crystal & symmetry & system & method & remark & result \\
\hline
BiSb$_{3}$Te$_{6}$ & No. 160 & -1.2% uniaxial deformation along [1$\bar{1}$00] & PBE+D3(BJ) & - & a-axis length 4.267 Å; c lattice constant 60.15 Å; crystallographic density D$_{x}$ 6.985 g cm⁻³; mean NN distance 3.040 Å; shortest bond length from Bi to its first coordination sphere 3.052 Å; d$_{max}$ from Bi to its first coordination shell 3.229 Å \\
O$_{6}$PbSrZr$_{2}$ & No. 8 & - & DFT (PBEsol) & doubtful: it includes the strain energy of another functional's geometry & formation energy per atom -2.95 eV/atom \\
GeO$_{8}$SiZr$_{2}$ & No. 143 & +1.5% uniaxial deformation along [11$\bar{2}$0] & rigid-ion Morse (force field) & - & cell volume per atom 25.5 Å^3/atom \\
AuGaSSe & Cm & +1% biaxial strain in the (001) plane & PBE+D3(BJ) & - & average Fermi velocity 2.855 10⁵ m/s; total energy per atom referenced to zero strain 1.664 meV/atom; average in-plane normal stress (+ tensile, − compressive) 1.303 GPa \\
FeO$_{3}$Ti & No. 161 & +2.25% biaxial strain in (0001), no Poisson relaxation & DFT (LDA) & - & net spin moment 0.80 μB/atom \\
Co$_{3}$Ir & No. 166 & - & DFT (PBE) & - & formation energy per atom 0.08 eV/atom \\
BaHfO$_{6}$Sc$_{2}$ & No. 155 & - & hybrid DFT (HSE06) & - & theoretical E$_{gap}$ 4.19 eV \\
AlIn$_4$GaTe$_3$Se$_3$ & - & 2D sheet, in-plane strain: +0.75%, biaxial & DFT (r2SCAN) & - & electron band mass 0.16 m₀ \\
HfS3 & - & sheet & PET-MAD-S 1.6 (machine-learned potential) & - & in-plane ⟨Y$_{2D}$⟩ 92.55 N/m \\
Ni3Ga2Sb2 & C2/m & - & DFT (PBE) & - & theoretical E$_{gap}$ 0.00 eV \\
AgCsF$_{2}$ & No. 166 & - & PET-MAD-S 1.6 (machine-learned potential) & - & cell volume per atom 19.6 Å^3/atom \\
NbO$_{6}$Pb$_{2}$Sc & No. 38 & - & MACE-MPA-0 (machine-learned potential) & - & isotropic shear modulus μ (Hill approximation) 44.30 GPa; E$_{VRH}$ 114.7 GPa; ν$_{H}$ 0.294; longitudinal sound speed in the polycrystalline material 4.529 km/s; polycrystalline transverse sound velocity 2.446 km/s; Debye temperature from elastic constants 333.0 K \\
LiNaS$_{2}$ & No. 156 & - & TPSS & doubtful: it includes the strain energy of another functional's geometry & ΔE vs. P63/mmc order 20.20 meV/atom \\
Al$_{5}$CoCuNi$_{3}$ & No. 99 & - & DFT (r2SCAN) & - & DOS within ~0.2 eV of E$_{F}$ 0.330 states/eV per atom; electron spin polarization in an energy window around E$_{F}$ 2.86 %; maximum spin magnetic moment on a single atom 0.772 μB \\
AlGaN$_{2}$ & No. 26 & - & DFT (LDA) & - & theoretical E$_{gap}$ 3.21 eV \\
AsNb$_{2}$P & No. 44 & -1.5% uniaxial deformation along [010] & DFT (PBEsol) & - & cell volume per atom 16.3 Å^3/atom \\